{"formula": "Lu₂OSn", "sg": "P4/nmm, #129", "xc": "PBEsol+SOC", "density of states N(E) averaged over approximately E_F ± 0.2 eV [states/eV per atom]": 0.164}
{"formula": "Co₂FeGa₂HfIr₂", "sg": "P4̄m2, #115", "xc": "LDA", "density of states N(E) averaged over approximately E_F ± 0.2 eV [states/eV per atom]": 0.472, "spin polarization P close to the Fermi level [%]": -37.80, "largest local magnetic moment (spin contribution) [μ_B]": 2.565, "E_MAE (easy axis > 0) [meV atom⁻¹]": -0.067, "magneto-crystalline anisotropy energy (MAE) per volume (positive values favour an easy axis) [MJ/m³]": -0.823, "atomic orbital magnetic moment (most magnetic element) [μ_B]": 0.088}
{"formula": "Ge₄Pd₃Zr", "sg": "Pm, #6", "xc": "GGA-PBEsol", "density of states N(E) averaged over approximately E_F ± 0.2 eV [states/eV per atom]": 0.560}
{"formula": "IrRu₇", "sg": "Fm3̄m, #225", "xc": "revTPSS", "density of states N(E) averaged over approximately E_F ± 0.2 eV [states/eV per atom]": 0.992}
{"formula": "Ni2MnTaO6", "sg": "R3", "xc": "r²SCAN", "remark": "doubtful", "density of states N(E) averaged over approximately E_F ± 0.2 eV [states/eV per atom]": 0.341}
{"formula": "CFeLaN", "sg": "P4/nmm, #129", "case": "at 20 GPa", "xc": "BLYP", "density of states N(E) averaged over approximately E_F ± 0.2 eV [states/eV per atom]": 0.366}
{"formula": "CrN₅Ti₃V", "sg": "R3m, #160", "case": "+2% biaxial strain parallel to (0001)", "xc": "r²SCAN", "density of states N(E) averaged over approximately E_F ± 0.2 eV [states/eV per atom]": 0.486, "spin polarization P close to the Fermi level [%]": 23.76, "largest local magnetic moment (spin contribution) [μ_B]": 2.429}
{"formula": "CoCr", "sg": "Pnma, #62", "case": "at 10 GPa", "xc": "GGA-PBEsol", "density of states N(E) averaged over approximately E_F ± 0.2 eV [states/eV per atom]": 1.112}
{"formula": "CaLiGe", "sg": "P63/mmc", "case": "on the lattice of CaZnGe", "xc": "GGA-PBEsol", "density of states N(E) averaged over approximately E_F ± 0.2 eV [states/eV per atom]": 0.902}
{"formula": "Zr2PdSi2", "sg": "Immm", "case": "+1% uniaxial strain along [010]", "xc": "GGA-PBEsol", "density of states N(E) averaged over approximately E_F ± 0.2 eV [states/eV per atom]": 0.624, "strain energy per atom [meV atom⁻¹]": 1.036, "tension-positive uniaxial stress [GPa]": 2.073}
{"formula": "FeTi₂", "sg": "I4/mmm, #139", "case": "+1.5% biaxial strain parallel to (110)", "xc": "SCAN", "density of states N(E) averaged over approximately E_F ± 0.2 eV [states/eV per atom]": 1.105, "mean Fermi speed [10⁵ m/s]": 2.546}
{"formula": "MnO₄TiV", "sg": "Cm, #8", "case": "+1.6% equibiaxial strain in (010), other strain components zero", "xc": "r²SCAN", "remark": "doubtful: the average over energy may be far from the value at the Fermi level itself, and can even change the other way", "density of states N(E) averaged over approximately E_F ± 0.2 eV [states/eV per atom]": 0.166}